First-principles data

orthorhombic Au₂Ni₃CoMn₂N (Fmm2) | LDA (remark: doubtful: it includes the strain energy of another functional's geometry) | ΔH_mix relative to Mn₂Ni₄Au₂N (I4/mmm) and Mn₂Co₄Au₂N (I4/mmm): -1.122 meV/atom
orthorhombic Au₂Ni₂Co₂Mn₂N (Fmmm) | HSE06 (remark: doubtful: it includes the strain energy of another functional's geometry) | ΔH_mix relative to Mn₂Ni₄Au₂N (I4/mmm) and Mn₂Co₄Au₂N (I4/mmm): -7.235 meV/atom
orthorhombic Au₂NiCo₃Mn₂N (Fmm2) | HSE06 (remark: doubtful: it includes the strain energy of another functional's geometry) | ΔH_mix relative to Mn₂Ni₄Au₂N (I4/mmm) and Mn₂Co₄Au₂N (I4/mmm): 3.685 meV/atom